Relaxed structures from a DFT study of Mg on Al's site at the As core of the 30° Shockley partial in AlAs (F-43m)

They can include metastable forms and reference structures, such as a clean host or a free molecule. Learned potentials proposed many of the starting structures, and made any amorphous part.

The defect in the dipole's cell (Al287As288Mg, charge -1), relaxed in r2SCAN:
576
Lattice="21.4726 -19.6914 0.9582 20.3661 19.6914 -0.876 0 0 16.0645" pbc="T T T"
As 12.513 9.433 -0.384
Al 14.851 10.235 -0.258
Al 28.769 10.238 -0.311
As 17.215 6.14 -0.209
As 24.184 6.131 -0.177
Al 19.537 6.949 -0.176
Al 26.496 6.946 -0.232
As 19.513 9.408 -0.189
As 26.464 9.402 -0.234
Al 21.833 10.223 -0.183
As 14.878 12.699 -0.231
Al 17.211 13.511 -0.155
Al 24.149 13.5 -0.175
Al 24.252 3.674 -0.121
As 21.835 12.682 -0.146
As 17.277 15.971 -0.065
As 24.173 15.958 -0.1
Al 15.225 0.392 0.018
Al 22.064 0.398 0.029
Al 19.61 16.806 -0.042
As 13.019 -0.485 0.089
As 17.587 -3.69 0.207
Al 26.907 -2.859 0.222
Al 13.023 -2.906 0.276
As 29.34 -6.944 0.379
As 31.692 -3.593 0.368
Al 10.746 -6.298 0.472
Al 31.67 -6.077 0.47
As 10.784 -3.893 0.481
As 8.403 -7.014 0.597
Al 6.107 -2.892 0.718
Al 34.047 -2.818 0.825
As 6.127 -0.42 0.838
Al 3.899 0.447 0.949
As 41.28 -0.423 1.063
Al 38.98 0.409 1.129
As 34.212 -0.374 1.225
As 4.233 2.89 1.203
Al 6.602 3.681 1.272
As 6.655 6.148 1.369
Al 34.545 3.749 1.476
As 34.585 6.198 1.513
Al 9 6.948 1.546
As 11.402 2.938 1.601
As 32.237 3.021 1.634
Al 11.346 10.272 1.604
As 13.716 6.166 1.699
Al 29.954 7.009 1.658
As 29.938 9.453 1.678
As 9.589 -0.62 1.784
Al 13.721 3.704 1.756
Al 27.721 3.682 1.827
As 20.702 6.13 1.84
As 27.661 6.143 1.77
Al 23.019 6.944 1.831
Al 16.041 6.966 1.785
As 16.026 9.426 1.763
As 22.989 9.401 1.821
Al 18.353 10.233 1.818
Al 25.304 10.214 1.783
As 25.294 12.668 1.815
As 30.08 -0.427 1.918
As 18.449 2.857 1.887
As 25.418 2.859 1.892
Al 20.765 3.672 1.9
As 18.367 12.693 1.855
Al 20.69 13.511 1.873
Al 23.063 16.804 1.936
As 23.255 -0.422 2.037
Al 25.559 0.403 2.003
As 20.743 15.971 1.959
As 16.292 -0.414 2.107
Al 18.591 0.402 2.055
Mg 11.857 0.473 2.135
As 18.76 -16.819 2.208
Al 21.075 -15.988 2.169
As 21.145 -13.528 2.247
As 21.078 -3.692 2.182
Al 16.426 -2.868 2.217
Al 23.394 -2.876 2.183
Al 16.528 -12.692 2.309
Al 23.469 -12.708 2.253
As 16.532 -10.238 2.335
As 23.492 -10.247 2.282
Al 18.845 -9.421 2.287
Al 25.82 -9.43 2.323
As 18.822 -6.965 2.272
As 25.812 -6.969 2.295
Al 21.137 -6.148 2.252
As 14.131 -3.704 2.32
As 28.097 -3.685 2.27
Al 30.421 -2.828 2.305
Al 32.213 0.669 2.301
Al 14.18 -6.157 2.357
Al 28.139 -6.143 2.364
Al 9.551 -2.993 2.396
As 30.493 -10.264 2.463
Al 11.894 -9.448 2.468
As 11.881 -7.004 2.502
As 32.839 -6.939 2.51
Al 7.236 -6.211 2.617
Al 35.184 -6.156 2.725
As 7.248 -3.769 2.675
Al 7.509 0.384 2.717
As 35.241 -3.695 2.814
Al 37.595 -2.885 2.909
As 2.842 -0.423 2.974
Al 0.552 0.418 3.033
As 37.818 -0.431 3.114
Al 35.517 0.373 3.214
As 7.817 2.811 3.259
As 35.665 2.856 3.444
Al 33.432 6.996 3.542
Al 10.188 3.616 3.562
As 10.17 6.102 3.594
As 12.511 9.424 3.637
Al 31.142 3.824 3.675
As 31.101 6.257 3.663
Al 12.506 6.945 3.684
Al 28.779 10.245 3.702
As 14.918 2.843 3.808
As 28.886 2.86 3.824
As 17.206 6.127 3.807
As 24.189 6.134 3.837
Al 19.531 6.943 3.842
Al 26.5 6.957 3.782
As 19.513 9.405 3.827
As 26.47 9.413 3.781
Al 14.846 10.237 3.76
Al 21.834 10.224 3.834
As 14.869 12.703 3.789
Al 24.164 13.508 3.84
As 21.944 2.856 3.916
Al 17.249 3.663 3.871
Al 24.251 3.676 3.892
As 21.846 12.686 3.869
Al 17.203 13.511 3.865
As 24.219 15.973 3.916
As 26.688 -0.42 4.045
Al 22.09 0.401 4.033
Al 28.992 0.383 3.963
As 17.26 15.971 3.961
Al 19.591 16.803 3.979
As 19.794 -0.42 4.054
Al 15.071 0.384 4.109
As 22.222 -16.812 4.17
Al 17.601 -15.996 4.23
Al 24.555 -15.984 4.178
As 17.605 -3.698 4.218
As 24.574 -3.696 4.213
Al 19.909 -2.875 4.182
Al 26.896 -2.866 4.245
As 17.669 -13.532 4.301
As 24.628 -13.522 4.264
Al 19.984 -12.708 4.262
Al 26.964 -12.708 4.326
As 20.002 -10.246 4.292
As 26.996 -10.241 4.344
Al 22.322 -9.427 4.286
As 15.354 -6.979 4.347
As 22.306 -6.968 4.267
Al 17.66 -6.152 4.283
Al 24.63 -6.153 4.289
As 12.795 -0.492 4.313
As 13.069 -10.255 4.445
Al 15.376 -9.43 4.355
Al 29.33 -9.416 4.448
As 29.344 -6.94 4.396
As 31.706 -3.584 4.38
Al 12.976 -2.9 4.35
Al 10.689 -6.141 4.494
Al 31.675 -6.073 4.485
As 10.646 -3.66 4.501
As 8.395 -6.997 4.612
Al 6.178 -2.901 4.724
Al 34.085 -2.849 4.828
As 6.436 -0.435 4.814
Al 4.102 0.411 4.942
Al 32.283 0.668 4.891
As 41.213 -0.424 5.094
Al 38.918 0.411 5.165
As 4.268 2.87 5.211
As 34.422 -0.442 5.259
Al 6.622 3.671 5.257
As 6.662 6.141 5.374
Al 34.568 3.754 5.477
As 34.593 6.201 5.531
Al 9 6.95 5.562
Al 11.345 10.272 5.62
As 11.391 2.772 5.682
As 32.279 2.999 5.654
As 13.689 6.115 5.719
Al 29.948 7.016 5.688
As 29.935 9.458 5.699
Al 13.728 3.642 5.792
Al 27.711 3.687 5.816
As 27.656 6.147 5.783
Al 16.023 6.939 5.799
Al 23.023 6.945 5.845
As 16.016 9.405 5.776
As 22.991 9.402 5.838
Al 18.345 10.222 5.832
Al 25.306 10.214 5.799
As 25.296 12.669 5.837
As 18.456 2.859 5.896
As 25.409 2.86 5.904
Al 20.771 3.674 5.913
As 20.706 6.131 5.855
As 18.366 12.683 5.867
Al 20.69 13.507 5.884
Al 23.067 16.808 5.937
As 30.277 -0.361 5.96
Al 18.634 0.405 6.047
Al 25.527 0.403 6.033
As 20.747 15.968 5.965
As 16.35 -0.427 6.073
As 23.232 -0.424 6.065
As 18.745 -16.818 6.225
Al 21.064 -15.987 6.186
As 21.077 -3.694 6.204
Al 16.442 -2.882 6.221
Al 23.391 -2.877 6.202
As 21.14 -13.526 6.263
Al 16.533 -12.689 6.325
Al 23.463 -12.701 6.27
As 23.492 -10.24 6.297
Al 18.846 -9.422 6.306
Al 25.822 -9.423 6.341
As 18.822 -6.966 6.293
As 25.82 -6.959 6.311
Al 21.137 -6.15 6.271
As 14.157 -3.748 6.321
As 28.122 -3.663 6.282
Al 30.451 -2.792 6.317
Al 11.698 0.372 6.309
As 16.534 -10.236 6.357
As 11.883 -7.012 6.448
Al 14.193 -6.191 6.369
Al 28.15 -6.128 6.379
As 30.493 -10.264 6.481
Al 11.893 -9.456 6.452
As 32.836 -6.939 6.528
Al 7.239 -6.215 6.644
Al 9.549 -3.012 6.634
As 7.238 -3.77 6.727
Al 35.179 -6.155 6.752
As 35.227 -3.694 6.856
Al 37.579 -2.879 6.937
As 2.871 -0.416 6.917
Al 0.574 0.418 7
Al 7.382 0.433 6.954
As 37.768 -0.42 7.173
As 9.557 -0.606 7.269
Al 35.467 0.434 7.303
As 7.782 2.858 7.295
As 35.664 2.892 7.473
Al 10.173 3.603 7.614
As 10.171 6.088 7.6
Al 33.426 7.003 7.556
Al 31.12 3.76 7.666
As 31.111 6.211 7.669
Al 12.505 6.94 7.701
As 12.51 9.419 7.65
Al 28.77 10.238 7.721
As 14.961 2.853 7.834
As 28.853 2.886 7.829
As 17.213 6.138 7.822
Al 26.497 6.947 7.801
As 19.512 9.408 7.843
As 26.465 9.403 7.798
Al 14.848 10.228 7.774
Al 21.833 10.223 7.85
As 14.876 12.693 7.802
Al 29.028 0.436 7.912
As 21.942 2.855 7.935
Al 17.279 3.68 7.887
Al 24.253 3.675 7.911
As 24.184 6.132 7.855
Al 19.537 6.949 7.856
As 21.836 12.682 7.886
Al 17.209 13.508 7.878
Al 24.151 13.5 7.857
As 24.175 15.958 7.933
As 26.728 -0.409 8.03
As 17.276 15.968 7.968
Al 19.609 16.804 7.991
As 19.771 -0.419 8.086
Al 15.245 0.41 8.08
Al 22.073 0.399 8.062
As 22.229 -16.812 8.177
Al 24.563 -15.987 8.18
As 17.597 -3.696 8.242
As 24.585 -3.69 8.225
Al 19.904 -2.874 8.202
As 13.005 -0.465 8.213
Al 17.608 -15.991 8.254
As 17.672 -13.529 8.319
As 24.629 -13.525 8.271
Al 19.986 -12.706 8.28
Al 26.966 -12.719 8.334
As 20.006 -10.246 8.308
Al 22.325 -9.426 8.303
As 22.313 -6.967 8.283
Al 17.654 -6.153 8.303
Al 24.635 -6.148 8.304
Al 13.025 -2.928 8.332
Al 26.907 -2.858 8.253
As 26.995 -10.249 8.358
Al 15.368 -9.434 8.377
As 15.346 -6.982 8.378
As 29.339 -6.944 8.413
As 31.691 -3.594 8.401
As 13.05 -10.234 8.462
Al 29.327 -9.421 8.464
Al 10.749 -6.306 8.504
Al 31.669 -6.079 8.503
As 10.783 -3.897 8.512
As 8.404 -7.013 8.629
Al 6.11 -2.899 8.746
Al 34.046 -2.819 8.858
As 6.155 -0.426 8.88
Al 3.916 0.443 8.986
As 41.279 -0.424 9.095
Al 38.98 0.409 9.161
As 4.238 2.887 9.236
As 34.21 -0.375 9.257
Al 6.602 3.684 9.299
As 6.653 6.148 9.4
Al 34.544 3.748 9.508
As 34.585 6.196 9.545
Al 9.001 6.935 9.578
Al 11.345 10.267 9.636
As 11.436 2.818 9.689
As 32.236 3.021 9.667
As 13.703 6.136 9.734
Al 29.954 7.009 9.69
As 29.939 9.454 9.711
As 9.6 -0.615 9.8
Al 13.761 3.673 9.809
As 27.662 6.144 9.802
Al 16.034 6.95 9.818
As 16.02 9.413 9.795
Al 18.348 10.227 9.85
Al 25.308 10.219 9.815
As 25.301 12.676 9.848
As 30.079 -0.426 9.95
As 18.455 2.859 9.92
As 25.419 2.861 9.923
Al 20.772 3.674 9.932
Al 27.722 3.684 9.859
As 20.705 6.132 9.872
Al 23.022 6.947 9.863
As 22.992 9.405 9.854
As 18.365 12.688 9.887
Al 20.689 13.508 9.905
Al 25.566 0.404 10.035
As 20.742 15.969 9.991
Al 23.063 16.804 9.969
As 16.313 -0.418 10.143
As 23.264 -0.422 10.07
Al 11.79 0.405 10.115
Al 18.612 0.406 10.09
As 18.76 -16.82 10.24
Al 21.075 -15.989 10.2
As 21.085 -3.695 10.216
Al 23.4 -2.876 10.215
As 21.143 -13.528 10.279
Al 16.529 -12.698 10.341
Al 23.466 -12.708 10.285
As 23.49 -10.247 10.313
Al 18.847 -9.426 10.32
As 18.828 -6.97 10.305
As 25.81 -6.968 10.327
Al 21.142 -6.151 10.284
As 28.096 -3.683 10.301
Al 16.441 -2.875 10.251
Al 30.42 -2.827 10.337
Al 32.212 0.669 10.334
As 16.536 -10.246 10.369
Al 25.817 -9.429 10.354
Al 14.185 -6.17 10.393
Al 28.137 -6.14 10.395
As 14.145 -3.713 10.36
Al 9.572 -3.014 10.441
As 30.493 -10.274 10.494
Al 11.896 -9.451 10.501
As 11.883 -7.004 10.537
As 32.838 -6.944 10.542
Al 7.244 -6.203 10.65
As 7.257 -3.753 10.707
Al 35.183 -6.159 10.757
As 35.24 -3.698 10.846
Al 7.502 0.415 10.771
Al 37.594 -2.887 10.941
As 2.844 -0.422 11.004
As 37.816 -0.432 11.145
Al 0.553 0.418 11.063
Al 35.516 0.373 11.246
As 7.818 2.828 11.295
As 35.664 2.855 11.477
Al 10.194 3.59 11.638
As 10.178 6.08 11.615
Al 33.432 6.995 11.574
Al 31.142 3.824 11.708
As 31.102 6.257 11.695
Al 12.508 6.939 11.722
As 12.511 9.418 11.668
Al 28.78 10.249 11.734
As 17.208 6.131 11.841
Al 26.502 6.96 11.814
As 26.472 9.416 11.813
Al 14.846 10.233 11.792
As 14.868 12.7 11.82
As 14.939 2.854 11.86
As 21.947 2.858 11.949
As 28.886 2.861 11.856
Al 17.27 3.67 11.911
Al 24.254 3.679 11.924
As 24.191 6.137 11.869
Al 19.534 6.946 11.874
As 19.514 9.407 11.859
Al 21.836 10.226 11.866
As 21.848 12.688 11.901
Al 17.202 13.51 11.897
Al 24.166 13.511 11.873
As 24.221 15.976 11.948
Al 28.993 0.383 11.996
As 17.258 15.97 11.992
Al 19.59 16.802 12.01
As 19.809 -0.422 12.084
As 26.689 -0.419 12.079
Al 15.08 0.402 12.116
Al 22.101 0.403 12.065
As 22.222 -16.812 12.202
Al 24.554 -15.983 12.209
As 24.576 -3.696 12.247
Al 19.917 -2.877 12.214
As 12.741 -0.423 12.239
Al 17.601 -15.998 12.263
As 17.67 -13.534 12.335
As 24.626 -13.522 12.295
Al 19.984 -12.708 12.295
As 20.002 -10.247 12.326
Al 22.322 -9.428 12.319
As 22.308 -6.969 12.301
Al 17.666 -6.156 12.314
Al 24.631 -6.153 12.322
As 17.614 -3.702 12.252
Al 26.897 -2.865 12.278
Al 26.96 -12.706 12.356
As 26.994 -10.238 12.374
Al 15.379 -9.437 12.387
As 15.361 -6.988 12.378
As 29.343 -6.936 12.424
As 31.706 -3.584 12.411
Al 12.962 -2.878 12.352
As 13.07 -10.256 12.477
Al 29.328 -9.412 12.473
Al 10.694 -6.142 12.53
Al 31.674 -6.073 12.515
As 10.647 -3.655 12.547
As 8.397 -6.991 12.645
Al 6.18 -2.894 12.762
Al 34.085 -2.849 12.86
As 6.435 -0.428 12.851
Al 32.283 0.668 12.923
Al 4.098 0.414 12.974
As 41.209 -0.425 13.122
Al 38.916 0.412 13.195
As 4.265 2.873 13.242
As 34.422 -0.442 13.291
Al 6.616 3.679 13.303
As 6.661 6.148 13.401
Al 34.568 3.754 13.51
As 34.594 6.201 13.564
Al 8.997 6.962 13.576
Al 11.345 10.276 13.649
As 11.386 2.788 13.735
As 32.279 2.999 13.687
Al 29.948 7.017 13.72
As 29.936 9.459 13.731
Al 13.73 3.647 13.841
Al 27.712 3.687 13.848
As 13.69 6.119 13.756
As 27.657 6.147 13.815
Al 16.024 6.941 13.835
As 16.017 9.406 13.809
Al 25.306 10.215 13.832
As 18.461 2.861 13.935
As 25.41 2.86 13.938
Al 20.775 3.675 13.948
As 20.708 6.133 13.887
Al 23.024 6.946 13.877
As 22.992 9.403 13.87
Al 18.346 10.223 13.865
As 18.366 12.684 13.899
As 25.296 12.669 13.87
Al 20.69 13.508 13.916
As 30.277 -0.361 13.993
As 20.746 15.969 13.996
Al 23.066 16.809 13.97
As 16.351 -0.424 14.077
As 23.233 -0.424 14.1
Al 18.634 0.406 14.063
Al 25.528 0.403 14.067
Al 21.063 -15.986 14.218
As 21.077 -3.694 14.239
Al 16.437 -2.878 14.244
Al 23.391 -2.877 14.236
As 18.745 -16.818 14.258
As 21.14 -13.525 14.296
Al 23.463 -12.7 14.302
As 23.493 -10.239 14.33
Al 18.846 -9.422 14.34
As 18.822 -6.966 14.328
As 25.82 -6.959 14.344
Al 21.137 -6.15 14.304
As 14.148 -3.735 14.323
As 28.123 -3.663 14.315
Al 30.451 -2.791 14.349
Al 11.666 0.381 14.339
Al 16.534 -12.69 14.358
As 16.534 -10.236 14.391
Al 25.822 -9.422 14.373
Al 14.191 -6.181 14.384
Al 28.15 -6.127 14.411
As 30.491 -10.254 14.5
Al 11.894 -9.454 14.484
As 11.885 -7.011 14.482
As 32.836 -6.936 14.557
Al 7.238 -6.212 14.679
Al 9.54 -2.998 14.684
Al 35.18 -6.154 14.783
As 7.234 -3.769 14.762
As 35.227 -3.693 14.888
As 2.86 -0.414 14.944
Al 37.58 -2.878 14.969
Al 0.567 0.42 15.029
Al 7.379 0.442 14.996
As 37.768 -0.42 15.205
As 9.538 -0.605 15.319
Al 35.468 0.434 15.335
As 7.782 2.871 15.327
As 35.664 2.892 15.506
As 10.16 6.139 15.611
Al 33.426 7.004 15.589
Al 10.166 3.668 15.653
Al 31.12 3.761 15.698
As 31.111 6.211 15.701
Al 12.505 6.957 15.734
Al 29.027 0.436 15.945
As 14.956 2.85 15.873
As 28.853 2.886 15.862
Al 17.269 3.68 15.921
As 21.942 2.854 15.969
As 19.757 -0.417 16.114
As 26.727 -0.41 16.064
As 22.227 -16.811 16.209
Al 24.56 -15.984 16.214
Al 19.895 -2.872 16.232
Al 17.608 -15.99 16.287
As 24.63 -13.523 16.302
Al 19.986 -12.705 16.314
As 20.006 -10.245 16.342
Al 22.326 -9.425 16.337
As 22.312 -6.966 16.317
Al 17.648 -6.147 16.333
Al 24.635 -6.149 16.337
As 24.584 -3.69 16.26
As 17.672 -13.527 16.353
Al 26.969 -12.718 16.368
As 26.997 -10.248 16.39
Al 15.364 -9.425 16.406
As 15.339 -6.971 16.402
As 13.049 -10.233 16.494
Al 29.329 -9.42 16.493
